According to DFT (PBEsol), tetragonal AgInS4Sn (#82) has an E_form of -0.4 eV per atom. At the r2SCAN meta-GGA level, tetragonal Mg2N2Zn (#139) shows an E_form of -0.6 eV per atom. At the MACE-MPA-0 (machine-learned potential) level, trigonal Lu2O2Te (#164) shows an E_form of -3.0 eV per atom. At the DFT (PBEsol) level, rhombohedral Br6PdPt (#148) (remark: doubtful: a missing or small moment may come from starting with too little spin, or none) shows an E_form of -0.4 eV per atom.